Computed values

amorphous indium-gallium oxide (1:5 In:Ga), Ga atom (neighbours O at 1.82, 1.82, 1.87 and 1.87 Å; nearest metal Ga at 2.88 Å; 3.35 Å from the defect) at interstitial H (charge +1; as a hydroxyl; nearest metals Ga at 2.5 Å, Ga at 2.6 Å, In at 2.7 Å, Ga at 3.2 Å and Ga at 3.4 Å) / r²SCAN ΔSCF (remark: not checked against measurements; a learned potential made the glass; includes a lasting rearrangement of the glass; without the cell's charged background, about 0.2 eV higher per unit of positive charge) / Ga 2p XPS binding energy shift vs. the mean over Ga atoms in the defect-free film: 0.20 eV